Calculated properties

compound; symmetry; method; remark; directionally averaged hole effective mass (harmonic mean) [m_0]
GaAlSb2; C2/m; DFT-r2SCAN; doubtful: the gap is so narrow that the bands may be inverted; 0.197